Task: estimate the rev-vdW-DF2 result for the bond scission HCOOH(a) → COOH(a) + H(a) on Mo(110) with an ethylbenzene adlayer of 1.7 molecules/nm² (1.75 nm² cell, PhEt: ethylbenzene) (remark: not checked against measurements; the search may have missed a lower arrangement of the layer).
Answer: reaction energy for separately adsorbed reactants and products -0.55 eV

Q: What does optB88-vdW//rev-vdW-DF2 give for the reaction Ru(acac)* → Ru(CH3C(O)CHC(CH2)O)* + H* on Ru(10-15) (acac: acetylacetonate) (remark: this method puts whole depositions too far uphill)?
A: The reaction energy for separately adsorbed reactants and products is -0.63 eV.

Q: What does rev-vdW-DF2 give for cyclo[CCHCH(O)CHCHCH]* → cyclo[CCCH(O)CHCHCH]* + H* on Ir(211) (remark: not checked against measurements)?
A: The reaction energy for separately adsorbed reactants and products is -0.39 eV.

Q: What does r2SCAN+rVV10 give for the reaction Ru(PhEt)(Et-chd) → Ru(PhEt)* + Et-chd (Ru(PhEt)(Et-chd) = (1-ethyl-1,4-cyclohexadiene)(ethylbenzene)ruthenium) at a full inhibitor layer of butylphosphonic acid (bound by BuPO3H2 + OH* → PC4H10O3* + H2O; 3.4 per nm²), less one molecule per cell, on a-SiO$_2$ with an OH site density of 4.1 sites/nm² (A = 1.45 nm² per cell) (remark: not checked against measurements; one patch of a glass that a learned potential made; the separated products may be too high; the slab has a lower form)?
A: The overall reaction energy, separated reactants to separated products is 2.34 eV.

Q: What does rev-vdW-DF2//r2SCAN+rVV10 give for the reaction [C2H3O2]* + Hf(NEtMe)4 → NEtMe* + [C2H3O2]Hf(NEtMe)3 (Hf(NEtMe)4 = tetrakis(ethylmethylamido)hafnium) at a full inhibitor layer of acetic acid (bound by AcOH + NH2* → C2H3O2* + NH3; 4.3 per nm²), less one molecule per cell, on amorphous Si$_3$N$_4$ film surface with NH$_2$ and NH site densities of 4.3 and 4.3 nm⁻², respectively (A = 1.16 nm² per cell) (remark: not checked against measurements; its edge-sharing tetrahedra may be unusually reactive; one patch of a glass that a learned potential made; the slab has a lower form)?
A: The ΔE$_r$ for forming the adsorbed products from the non-interacting reactants is -1.52 eV and the overall reaction energy, separated reactants to separated products is -0.69 eV.

Q: What does rev-vdW-DF2 give for the reaction CH2N* → CH2* + N* on Si-terminated MnP-type RhSi(011) (axes b < a < c) (remark: not checked against measurements)?
A: The reaction energy for separately adsorbed reactants and products is 0.88 eV.

Task: estimate the rev-vdW-DF2 result for the reaction Al(MeCp)* → Al* + (MeCp)* on Al/Sc-terminated Al3Sc(111) (remark: this method puts whole depositions too far uphill).
Answer: reaction energy for separately adsorbed reactants and products -0.48 eV

Task: estimate the rev-vdW-DF2 result for CCHCHCHCHO(a) → CCHCHCHCO(a) + H(a) on the Rh(211) facet (remark: not checked against measurements).
Answer: reaction energy for separately adsorbed reactants and products -0.29 eV

Q: What does r2SCAN+rVV10//rev-vdW-DF2 give for the dissociation step Al(N(CH$_3$)$_2$)2Br(ad) → Al(N(CH$_3$)$_2$)2(ad) + Br(ad) on the Al-terminated γ-TiAl(110) slab (remark: this method puts whole depositions too far uphill; the slab's lower magnetic state isn't used)?
A: The reaction energy for separately adsorbed reactants and products is 0.31 eV.